Calculated properties

Calculations on a (101) slab of Sc5RuAu4 in P4/mmm (12.9 Å thick) with SG4 (remark: doubtful) yield a DOS near EF (about ±0.2 eV) of 0.806 states/eV per atom.
Calculations on Mg3HfTi2Pd6 in Cmmm with DFT-HSE06 yield an average volume per atom of 16.6 A^3/atom.
With HISS, we obtain for a thin (010)-oriented layer of IrRhAl4 (slab thickness of about 7 Å, indexed in the ordered cell, Al atoms nearest the surface replaced with Ni) a net spin moment of 0.45 μ_B/atom.
With DFT (LDA), we obtain for the point defect Sb_Se in Bi3SeS3 in P2_1/m (substituted fraction x = 1/4) (remark: doubtful) a substitution energy E_sub of 0.52 eV.
With DFT (LDA), we obtain for a (100) film of CaPd4In2 (about 8 Å thick (on the ordered crystal's own axes), with Tl for the outermost In) a work function of 4.31 eV.
Calculations on the (100) surface of ScAlO3 perovskite in Pnma (10.4 Å film) with DFT-HSE06 yield an electron affinity χ of 2.60 eV.
With DFT-r2SCAN, we obtain for the point defect v_Sn⁰ in Sn3Sb4 in P-43m (28-atom supercell, Sb-rich conditions) (remark: doubtful: it includes the strain energy of another functional's geometry) a formation energy of 2.25 eV.
Calculations on the (110) surface of RuIr2NiAl4 in P4mm (6.3 Å film) with SOGGA (remark: doubtful: it includes the strain energy of another functional's geometry) yield a surface energy σ of 2.44 J/m².
With DFT-HSE06, we obtain for the (11-20) surface of Ce2O2S in P-3m1 (7.8 Å film) a valence band maximum below the vacuum level of 3.33 eV.
Calculations on Ba2AgZn3Sb4 in P-4m2 with DFT-PBEsol yield a polycrystalline shear modulus in the Voigt-Reuss-Hill approximation of 23.69 GPa, a polycrystalline Young's modulus (Hill) of 62.05 GPa, an elastic stiffness c11 of 81.36 GPa, an elastic stiffness c12 of 48.44 GPa, an elastic stiffness c13 of 35.41 GPa and an elastic stiffness c33 of 88.22 GPa.
With revPBE0, we obtain for Sn6S2SeTe3 in C2/m (remark: doubtful) a calculated widest DOS gap near the Fermi level EF of 0.772 eV and a calculated E_LUMO − E_HOMO of 0.772 eV.
With DFT-r2SCAN, we obtain for the point defect v_Zr⁰ (11-fold site) in Zr6PtGe2 in P31m (27-atom supercell) a DOS near EF (about ±0.4 eV) of 0.956 states/eV per atom.